Calculated properties

Within r2SCAN, Nb2W3Al (R-3m, no. 166) (remark: doubtful) is found to have a Drude plasma energy (mean over directions) of 4.369 eV and a Drude plasma energy (along c) of 4.279 eV.
SrAuSn (P4/nmm, no. 129) (fixed SrRhSn cell) was studied in r2SCAN, where its Drude plasma energy (mean over directions) equals 3.431 eV, its Drude plasma energy (in the basal plane) equals 3.868 eV, its Drude plasma energy (along c) equals 2.320 eV, its resistivity times mean free path, ρλ (mean over directions) equals 18.82 10⁻¹⁶ Ω m², its resistivity times mean free path, ρλ (in the basal plane) equals 14.82 10⁻¹⁶ Ω m² and its resistivity times mean free path, ρλ (along c) equals 40.85 10⁻¹⁶ Ω m².
Within PBEsol, Ti2TaSi3 (Pmmm, no. 47) (remark: doubtful) is found to have a Drude plasma energy (mean over directions) of 6.047 eV.
TiAgIn (P63/mmc, no. 194) was studied in r2SCAN (remark: doubtful: a missing or small moment may come from starting with too little spin, or none), where its Drude plasma energy (mean over directions) equals 3.965 eV, its Drude plasma energy (in the basal plane) equals 2.532 eV and its Drude plasma energy (along c) equals 5.860 eV.
Within PBEsol, Ca2PdRh (Fm-3m) is found to have a Drude plasma energy (mean over directions) of 5.438 eV, a resistivity times mean free path, ρλ (mean over directions) of 13.40 10⁻¹⁶ Ω m², a Poisson's ratio (Hill average) of 0.357, a longitudinal speed of sound in a polycrystal of 4.099 km/s, a transverse speed of sound in a polycrystal of 1.935 km/s and an elastic Debye temperature of 239.8 K.
Within r2SCAN, SrAl5 (F-43m) is found to have a Drude plasma energy (mean over directions) of 6.542 eV and a resistivity times mean free path, ρλ (mean over directions) of 9.546 10⁻¹⁶ Ω m².
CaYRh2 (P4/mmm) was studied in r2SCAN, where its Drude plasma energy (mean over directions) equals 5.750 eV, its Drude plasma energy (in the basal plane) equals 5.823 eV, its Drude plasma energy (along c) equals 5.602 eV, its resistivity times mean free path, ρλ (mean over directions) equals 12.90 10⁻¹⁶ Ω m², its resistivity times mean free path, ρλ (in the basal plane) equals 12.55 10⁻¹⁶ Ω m² and its resistivity times mean free path, ρλ (along c) equals 13.69 10⁻¹⁶ Ω m².
Within PBEsol, TiZr2Zn3 (P4/mmm, no. 123) (remark: doubtful) is found to have a Drude plasma energy (mean over directions) of 1.668 eV, a Drude plasma energy (in the basal plane) of 1.738 eV, a Drude plasma energy (along c) of 1.520 eV, a resistivity times mean free path, ρλ (mean over directions) of 59.09 10⁻¹⁶ Ω m², a resistivity times mean free path, ρλ (in the basal plane) of 54.73 10⁻¹⁶ Ω m² and a resistivity times mean free path, ρλ (along c) of 70.29 10⁻¹⁶ Ω m².
Within PBEsol, CaZnGe (P4/nmm) (on the lattice of CaZnSn) (remark: doubtful) is found to have a Drude plasma energy (mean over directions) of 2.244 eV, a Drude plasma energy (in the basal plane) of 2.680 eV, a Drude plasma energy (along c) of 0.860 eV and a resistivity times mean free path, ρλ (along c) of 306.5 10⁻¹⁶ Ω m².
La4O (Pm-3m) was studied in PBEsol, where its Drude plasma energy (mean over directions) equals 5.022 eV and its resistivity times mean free path, ρλ (mean over directions) equals 10.36 10⁻¹⁶ Ω m².
LaTi2Si2N (I4/mmm, no. 139) was studied in r2SCAN, where its Drude plasma energy (mean over directions) equals 3.189 eV, its Drude plasma energy (in the basal plane) equals 2.966 eV, its Drude plasma energy (along c) equals 3.593 eV, its resistivity times mean free path, ρλ (mean over directions) equals 15.83 10⁻¹⁶ Ω m², its resistivity times mean free path, ρλ (in the basal plane) equals 16.85 10⁻¹⁶ Ω m² and its resistivity times mean free path, ρλ (along c) equals 14.12 10⁻¹⁶ Ω m².
AgCdSn (I4mm) was studied in PBEsol, where its Drude plasma energy (mean over directions) equals 8.582 eV, its Drude plasma energy (in the basal plane) equals 9.008 eV, its Drude plasma energy (along c) equals 7.659 eV, its resistivity times mean free path, ρλ (mean over directions) equals 8.641 10⁻¹⁶ Ω m², its resistivity times mean free path, ρλ (in the basal plane) equals 7.886 10⁻¹⁶ Ω m² and its resistivity times mean free path, ρλ (along c) equals 10.69 10⁻¹⁶ Ω m².